Al$_{4}$CuPt (C2/m), (001) facet, 7.0 Å slab by SG4 => work function 4.42 eV
PdCo$_{2}$Sc$_{3}$ (P4/mmm), (110) facet, 6.7 Å slab by GGA-PBEsol => work function 3.93 eV
Bi$_{4}$Sc$_{5}$Te (I4/m), (110) facet, 13.2 Å slab by HSE => work function 3.74 eV
Mo$_{3}$V$_{3}$Si$_{2}$ (R32), (10-10) facet, 9.7 Å slab by HSE12s => work function 4.12 eV